First-principles data

At the PBE+U level, BaCo4InO7 (Cmc21) shows a lattice constant a of 6.326 Å, a lattice constant b of 10.79 Å and a lattice constant c of 10.28 Å.
According to GGA-PBEsol, Li8HfO6 (R-3) (+1.5% biaxial strain in the (0001) plane) has a lattice constant a of 5.515 Å, a lattice constant c of 15.19 Å, a density of 4.109 g/cm³, a mean distance to the nearest neighbour of 1.943 Å, a shortest distance from Li to its first shell of neighbours of 1.898 Å and a longest distance from Li to its first shell of neighbours of 2.625 Å.